{"formula": "indium phosphide", "case": "Si_{In}–P_{In} complex, charge +2, spin 1/2, about Cs symmetry, nucleus: In with 4 P at 2.54 to 2.63 Å, 6.7 Å from the atom with the most spin", "xc": "DD-PBE0 on HSE06 geometries", "remark": "the isotropic part lacks core polarization", "isotropic part of the ¹¹⁵In hyperfine interaction [MHz]": 127, "¹¹⁵In dipolar hyperfine coupling T (A∥ = A_iso + 2T) [MHz]": 12.2}
{"formula": "cubic indium oxide", "case": "Ir_{In}, charge +3, spin 3/2, on the In site with 6 O at a mean 2.18 Å, about S6 symmetry, nucleus: In with 6 O at 2.16 to 2.24 Å, 5.08 Å from the atom with the most spin, mean of 6 alike", "xc": "DD-PBE0 on HSE06 geometries", "remark": "the isotropic part lacks core polarization", "isotropic part of the ¹¹⁵In hyperfine interaction [MHz]": -3.85, "¹¹⁵In dipolar hyperfine coupling T (A∥ = A_iso + 2T) [MHz]": 0.10}